DFT results

Calculations on a free-standing (001) film of 6 cation layers cut from polar orthorhombic (Pca21) ZrO2 (polar axis c, 1×2 cell, with 2 × (OH⁻ added on the positive face and H⁺ added on the negative face), doped with 2 La for Zr and 1 O vacancy per 53 Å² cell, dopants in the middle layers) with one-shot HSE06 on r²SCAN+rVV10 orbitals and geometries (remark: not checked against measurements; the doped film is only metastable; includes a rearrangement of a face) yield a dopant solution energy (source: hexagonal La2O3, sink: monoclinic ZrO2) of 0.008 eV per La.